DFT results

Q: What does r²SCAN on HSE06 geometries give for the carbon–zinc complex (CN–ZnAl) in aluminum nitride (AlN) (charge -1, spin 1/2, about C3v symmetry, nucleus: N with 3 Al at 1.85 to 1.86 Å and 1 Zn at 2.00 Å, 3.3 Å from the atom with the most spin, mean of 3 alike)?
A: The quadrupolar coupling constant CQ for nitrogen-14 is 0.65 MHz and the ∫(ρ↑ − ρ↓) dV over the atom's Voronoi cell is 0.045 electrons.